First-principles data

Compound; System; Method; Remark; Result
amorphous ZrN (a-ZrN); melt-quenched; DFT (PBEsol); a learned potential made the glass; "typical nearest-neighbour N–N separation 2.79 Å; typical N–Zr distance (closest Zr to each N) 2.12 Å; typical nearest-neighbour Zr–Zr separation 3.00 Å"
amorphous InGaZnO4 with a low mass density of 4.75 g cm⁻³; "O atom (bonded to 3 In; 3.01 Å from the defect) at an O vacancy (charge 0; the missing O was bonded to 2 In and 1 Ga; nearest metals In at 1.5 Å, Ga at 1.9 Å, Zn at 3.0 Å, In at 3.1 Å and Ga at 3.4 Å)"; HSE06 on r²SCAN geometries; "such values missed their lab check; a learned potential made the glass; includes a lasting rearrangement of the glass"; NQCC C_Q for ¹⁷O 4.73 MHz